DFT results

Calculations on a F_{N}-P_{N} pair in GaN (charge +1, spin 1/2, about C1 symmetry, nucleus: Ga with 3 N at 1.91 to 1.94 Å, 2.96 Å from the atom with the most spin) with HSE06 hybrid DFT (remark: this charge is never the stable one) yield a quadrupole coupling eQVzz/h of ⁶⁹Ga of 62.5 MHz, a field-gradient asymmetry η of 0.13, a net spin on the atom (in its Voronoi cell) of 0.155 electrons, a net s spin on the atom (in its PAW sphere) of 0.020 electrons, a net p spin on the atom (in its PAW sphere) of 0.058 electrons and a net d spin on the atom (in its PAW sphere) of 0.011 electrons.